Calculated properties

With r2SCAN, we obtain for an O vacancy near the SiO2/polar-GaN interfaces (a-SiO2/GaN(0001) Ga-face, interface 1, 4.4 Å into the a-SiO2, site bonded to 2 Si) (remark: one site in one model; one charge is only metastable; the defect moves or rebonds away from this site; a nearby site is lower; a lower state of another sort isn't counted; not converged with the cell's size; the same calculation in HSE06 missed its lab check) a transition level above valence band of GaN (+2/+1) of 5.47 eV.